First-principles data

We ran r2SCAN on HSE06 geometries on Mg_B in h-BN (P6₃/mmc) (at the measured lattice, charge 0, spin 1/2, about C1 symmetry, nucleus: N with 3 B at 1.44 to 1.45 Å, 2.4 Å from the atom with the most spin, mean of 2 alike) (remark: the sign means little, as η is near 1) and found that its ¹⁴N quadrupole coupling constant e²qQ/h is -0.19 MHz.